Computed values

Task: estimate the one-shot HSE06 on r2SCAN+rVV10 orbitals and geometries result for a t-ZrO2 (110) slab in vacuum (P42/nmc, 6 cation layers) (1 O replaced with 1 NH per face per 26 Å² surface unit cell, indices based on a 3.6 × 3.6 × 5.2 Å unit cell) (remark: not checked against measurements).
Answer: energy of the crystal that it was cut from relative to the bulk monoclinic (P21/c) phase 96.6 meV per cation

Q: What does r2SCAN-D4/SMD//B3LYP-D4 with 12 explicit outer waters give for the reaction [Au(H2O)2]⁺ + C3H4N2 ⇌ [Au(C3H4N2)(H2O)]⁺ + H2O in aqueous solution (ligand, in any protonation state: pyrazole) (remark: the same calculation in ωB97M-V/SMD missed its lab check; the method's mean absolute error on like measurements is 1.9 log units)?
A: The log10 of the binding constant at 25 °C is 9.8.

Task: estimate the ωB97X-D3(BJ) result for gaseous SnMeI2⁻ (singlet, anion of: diiodo(methyl)tin).
Answer: zero-point energy 0.996 eV, lowest harmonic wavenumber 50 cm-1 and highest harmonic wavenumber 3155 cm-1

Task: estimate the r2SCAN-D4/SMD//B3LYP-D4 result for the aqueous cleavage of the Ge-S bond of Ge(OH)3-SGeH3 (a cluster model of sulfur-passivated germanium) by F⁻ (3 further explicit waters, etchant at 1 mol/L, associative path) (remark: this method missed its lab check; the change with temperature is unreliable).
Answer: log10 of the Eyring rate per bond in s⁻¹ (80 °C, 1 mol/L of etchant) 5.5